First-principles data

The (103) surface of LiGaGe2N4 in I-42m was studied in DFT-r2SCAN, where its surface energy per unit area equals 2.12 J/m². Within DFT-r2SCAN, the (100) surface plane of Al2Mo3O12 (aluminum molybdate) in Pbcn is found to have a surface energy per unit area of 0.37 J/m². The (130) surface of CsYZnTe3 in Cmcm was studied in DFT-r2SCAN, where its surface energy per unit area equals 0.26 J/m². CoRhSe3(0001) surface in R-3 (spin polarisation off) was studied in r2SCAN+rVV10, where its surface energy per unit area equals 0.57 J/m². Within r2SCAN+rVV10, Rb2BrCl5(10-10) surface in R-3m is found to have a surface energy per unit area of 0.22 J/m². Within r2SCAN+rVV10, AgBr2(112) surface in P4/nmm is found to have a surface energy per unit area of 0.23 J/m². Within DFT-r2SCAN, the (110) surface of GeSi11C12 in Pm is found to have a surface energy per unit area of 2.77 J/m². Within DFT-r2SCAN, Be9O6N2(10-12) surface in P63/mmc is found to have a surface energy per unit area of 1.84 J/m². Within DFT-r2SCAN, the (10-12) surface plane of LuBO3 (lutetium borate) in P63/m is found to have a surface energy per unit area of 0.97 J/m². The (100) surface of BP3O6N2 in P1 was studied in DFT-r2SCAN (remark: may be polar), where its surface energy per unit area equals 1.16 J/m². Within DFT-r2SCAN, BaBiSe3(010) surface in P212121 is found to have a surface energy per unit area of 0.43 J/m². Within r2SCAN+rVV10, CaSb2S4(102) surface in Pnma is found to have a surface energy per unit area of 0.39 J/m².